DFT results

At the PET-OMAD-S (machine-learned potential) level, In2Al4As3P3 in P3m1, #156 (-1.5% biaxial strain in the (0001) plane) shows a cell volume per atom of 22.8 Å³ per atom. According to DFT-r2SCAN, Zr7Ni6 in R-3m, #166 has a cell volume per atom of 16.4 Å³ per atom. At the PET-OMat-S (machine-learned potential) level, Sc4RhCo2Hg in R-3m, #166 shows a cell volume per atom of 17.4 Å³ per atom. At the rVV10 level, CS2 in Pbcn (at 1 GPa) shows a cell volume per atom of 23.1 Å³ per atom.